chalcopyrite BeGeN2, nitrogen on the germanium site by r²SCAN with HSE06 band edges -> zero-phonon line for electron capture in charge state +1 2.36 eV, dFC (electron capture, initial charge state +1) 2.39 eV, mean energy of the phonons coupled to electron capture by a center of charge +1 47 meV, Huang–Rhys factor (lower bound) for electron capture in the +1 charge state 50.6, classical electron capture barrier for charge state +1 0.00 eV
barium zinc pyrophosphate (BaZnP2O7) [P-1], barium-site vacancy by r²SCAN with HSE06 band edges (remark: further charges may be stable) -> ε(+/0) − Ev 0.34 eV, Ec − ε(+/0) 6.17 eV, ε(-/2-) − Ev 2.01 eV, Ec − ε(-/2-) 4.50 eV